| Crystal | Space group | System | Method | Remark | Result |
|---|---|---|---|---|---|
| ordered Mg0.5Zn0.5Se | P-4m2, No. 115 | Rh at the Zn position (RhZn), alloy with an ordered atomic arrangement | DD-RSH-CAM | a charge may not be stable | highest stable charge 2 e |
| isolated slab with 8 metal-atom layers built from bulk P21/c Hf0.5Zr0.5O2 in the (011) orientation | - | cations ordered in alternating Hf and Zr planes, 3 HF per surface, in-plane cell area 38 Å² | r2SCAN+rVV10 | not checked against measurements; sensitive to the arrangement of H | spacing between cation layers 7 and 8 (counted from the face with the higher vacuum level) 1.602 Å |
| CHC* → CH* + C* on an Si-terminated (210) surface of HfSi, with the axis convention b < c < a | - | - | harmonic transition-state theory on rev-vdW-DF2 | this method missed its lab check on barriers; the surface itself rearranges | log10 of the backward rate constant in s⁻¹ (300 °C, per site at unit coverages) 1.7 |
| reaction Ti(CH3)2Cp2* → Ti(CH2)(CH3)Cp2* + H* on Si/Ti-terminated Ti5Si3(0001) | - | - | optB88-vdW//rev-vdW-DF2 | this method puts whole depositions too far uphill; the program warned about an electronic state; a bond is so stretched that an adsorbate may be little more than its pieces; an adsorbate's ring lies on the surface, and has nearly left its metal | reaction energy (each species adsorbed separately) -1.64 eV |
| gas-phase ligand exchange MoCp(CO)2(NO) + Al(CH3)3 → Mo(CH3)(CO)2(NO) + Al(CH3)2Cp | - | - | ωB97M-V//ωB97X-D3(BJ) (ωB97X-V for some structures) | not checked against measurements; the saddle lies below the separated products | activation enthalpy at 298 K (from separated reactants, singlet path) 189.7 kJ/mol |
| extra O atom at an interstitial site near the amorphous HfO2/amorphous In3GaZn2O8 interface | - | 0.5 Å into amorphous In3GaZn2O8 from interface 2, bonded to 1 Hf + 1 O + 2 Zn at charge 0 and to 2 Hf + 1 Zn at charge -2 | HISS | one site in one model; a metastable level in HSE06; the glass itself may hold the carrier; includes a wider rearrangement of the stack; the defect moves or rebonds away from this site; the same calculation in HSE06 missed its lab check | transition level above valence band of amorphous In3GaZn2O8 (0/-1) 2.74 eV |
| borophosphosilicate glass (BPSG) with 3 B and 2 P atoms per 14 Si atoms (Si28B6P4O75 cell) | - | reaction Si-O + HBr → Si-Br + H-O of one molecule with one Si-O bond, minimum over the sampled bonds of this type | r2SCAN+rVV10 | barely checked against measurements; the glass is a bond-switching model; probably about 0.2 eV too low, to judge by coupled cluster on molecules; a higher saddle may lie on the way | transition-state energy (relative to the free gas and the empty glass) 0.71 eV |
| reaction Ru(cymene)(chd)* → Ru(cymene)* + chd* on Ru(0001) precovered with 5.7 CO per nm² | - | 1.59 nm² cell, chd: 1,3-cyclohexadiene, cymene: p-cymene | r2SCAN+rVV10//rev-vdW-DF2 | the same calculation in rev-vdW-DF2 missed its lab check on clean surfaces' barriers; the barrier may be too high, as the path starts above the reactants' lowest state; the path may rise further; any barrier to entering the layer is left out; only an estimate, as no saddle converged | energy of the transition state relative to the gas-phase reactant -0.84 eV |